DFT results

Compound & Space group & System & Theory & Result \\
\hline
Ba₅Ge₂Te₂ & #64 & elements: metals & r²SCAN & lowest antisite pair formation energy 1.30 eV \\
LuHf₂(CN₂)N₃ (001) surface & #12 & - & r²SCAN & ionization potential 6.8 eV \\
Ni₄Zn₃Pb & #129 & - & r²SCAN & net magnetization 0.0 Bohr magnetons per atom \\
Rb5Li4CuMg2Zn3TeS9 & P1 & - & r2SCAN+rVV10 & shear modulus G 19 GPa; modulus of elasticity in tension 49 GPa \\
BaSc₂ZrS₆ & #12 & - & r2SCAN+rVV10 & ρ 3.20 g/cm³; energy above the convex hull of competing phases 4 meV/atom; cohesive energy (E_coh) 5.69 eV per atom \\
AgBiCu₁₅Ga₈Al₇Te₃₂ (101̄) surface & #1 & - & r²SCAN & surface energy 0.4 J/m2 \\
KCa2Ta3O10 & P21 & - & r²SCAN & particle flatness (Wulff model) 1.87; proportion of the equilibrium particle surface occupied by the dominant facet type 50 %; weighted surface energy γ̄ (Wulff shape) 0.94 J/m2 \\
olivine-type calcium thiosilicate & - & - & r²SCAN & volume 25 Å3/atom \\